DFT results

ordered Sn0.375Ge0.625 (P-4m2, no. 115), neutral germanium vacancy (next to 4 Ge), 32-atom simulation cell
functional: HSE
DOS within ~0.4 eV of E_F: 0.206 states/eV per atom

Ta3WSe8, isolated sheet
functional: r²SCAN+SOC
DOS within ~0.4 eV of E_F: 0.413 states/eV per atom

TiSn2S2Te2Se2 (C2/m, no. 12)
functional: r²SCAN-L
DOS within ~0.4 eV of E_F: 0.300 states/eV per atom

ZrIr2Pd (P4/mmm, no. 123), hafnium dopant on a zirconium site, 1 out of 8
functional: r²SCAN+rVV10
DOS within ~0.4 eV of E_F: 0.646 states/eV per atom

LiLaSn2 (Cmcm, no. 63)
functional: vdW-DF-cx
DOS within ~0.4 eV of E_F: 0.305 states/eV per atom

ZrNbTe4 (P-3m1, no. 164)
functional: r²SCAN+D3(BJ)
DOS within ~0.4 eV of E_F: 0.460 states/eV per atom

YCo4Al (P-6m2, no. 187), nickel dopant on a cobalt site (6-fold site), 1 out of 24
functional: GGA-PBEsol
DOS within ~0.4 eV of E_F: 1.119 states/eV per atom
spin polarisation of the electronic states near the Fermi level: -50.90 %
net spin magnetisation per cell: 23.92 μB
highest spin moment of any atom: 1.369 μB

Ti2In2AgAl3 (Pmmm, no. 47)
functional: GGA-PBEsol
DOS within ~0.4 eV of E_F: 0.423 states/eV per atom
mixing energy relative to Ti2Ag3Al3 and Ti2In3Al3 in the Pmmm structure: -82.41 meV atom⁻¹

ZrMnRh2 (Fm-3m, no. 225), neutral zirconium vacancy, 32-atom simulation cell
functional: GGA-PBEsol
DOS within ~0.4 eV of E_F: 0.477 states/eV per atom
spin polarisation of the electronic states near the Fermi level: 20.65 %
net spin magnetisation per cell: 37.59 μB
highest spin moment of any atom: 3.903 μB

Ir4Rh3 (Fmmm)
functional: HSE
DOS within ~0.4 eV of E_F: 0.780 states/eV per atom

Ba3Ga2Si2 (Immm, no. 71)
functional: optPBE-vdW
DOS within ~0.4 eV of E_F: 0.479 states/eV per atom

CuCoNiS4 (Imma, no. 74), neutral copper vacancy, 28-atom simulation cell
functional: DFT-LDA
DOS within ~0.4 eV of E_F: 0.513 states/eV per atom